DFT results

formula	system	theory	remark	result
near-interface Si dangling bond with three C neighbours in SiO2 on the polar 4H-SiC surfaces	0.8 Å into the 4H-SiC from interface 1, the Si face, (0001), of 4H-SiC against SiO2, total charge 0, reaction: Si• + H2S → Si-SH + H	r2SCAN+rVV10	one path at one site in one model; more than one step, with one saddle converged; not checked against measurements	forward barrier height 1.58 eV
a regular Al-O bond near the interface of Al2O3 on In0.5Ga0.5As(110)	1.8 Å into the amorphous Al2O3 from interface 1, the upper (110) face of In0.5Ga0.5As against Al2O3, total charge 0, reaction: Al-O + H2 → Al-H + H-O	HISS	one path at one site in one model; may include a change elsewhere in the stack; not checked against measurements	forward barrier height 0.72 eV; back-reaction barrier, E_b,rev 0.19 eV; ΔE_rxn 0.53 eV
Ge_2Si≡Ge• defect near the interface of SiO2 on unstrained Si0.25Ge0.75(001)	0.5 Å into the Si0.25Ge0.75 from interface 2, total charge 0, reaction: Ge• + H2O → Ge-OH + H	RPBE	one path at one site in one model; the released atom ends up bonded, not free; an end point may not be fully relaxed; more than one step, with one saddle converged; not checked against measurements	forward barrier height 1.97 eV
threefold-coordinated Si atom with one dangling bond and three O neighbours, near the interface between SiO2 and Si(001)	3.1 Å into the amorphous SiO2 from interface 1, total charge 0, reaction: Si-H + H2O → Si-OH + H2	DFT-r2SCAN	one path at one site in one model; not checked against measurements	forward barrier height 1.69 eV; back-reaction barrier, E_b,rev 2.42 eV; ΔE_rxn -0.73 eV
V_O near the a-SiO2/β-Ga2O3(-201) interface	1.0 Å into the β-Ga2O3 from interface 1, total charge +2, reaction: H in the O vacancy + H on a nearby anion → the vacancy + H2	HISS	one path at one site in one model; not checked against measurements	forward barrier height 1.70 eV; back-reaction barrier, E_b,rev 1.48 eV; ΔE_rxn 0.22 eV
undercoordinated As with two Ga neighbours and one As neighbour near the Al2O3/GaAs(001) interface with an As-terminated GaAs	1.2 Å into the GaAs from interface 1, the upper As-terminated (001) face of GaAs against Al2O3, total charge 0, reaction: As• + HF → As-F + H	RPBE	one path at one site in one model; the released atom ends up bonded, not free; an end point may not be fully relaxed; more than one step, with one saddle converged; the path dips below its start; not checked against measurements	forward barrier height 2.11 eV
near-interface Ga dangling bond with three N back-bonds at Al2O3/Al0.25Ga0.75N(0001)	0.9 Å into the Al0.25Ga0.75N from interface 1, the Ga face, (0001), of Al0.25Ga0.75N against Al2O3, total charge 0, reaction: Ga-H + NH3 → Ga-NH2 + H2	r2SCAN+rVV10	one path at one site in one model; an end point may not be fully relaxed; not checked against measurements	forward barrier height 0.75 eV; back-reaction barrier, E_b,rev 0.74 eV; ΔE_rxn 0.01 eV
a regular Si-O bond near the interface of amorphous HfO2 on amorphous SiO2 (model 2)	0.7 Å into the amorphous SiO2 from interface 1, total charge 0, reaction: Si-O + H2 → Si-H + H-O	RPBE	one path at one site in one model; an end point may not be fully relaxed; may include a change elsewhere in the stack; not checked against measurements	forward barrier height 2.78 eV; back-reaction barrier, E_b,rev 0.63 eV; ΔE_rxn 2.16 eV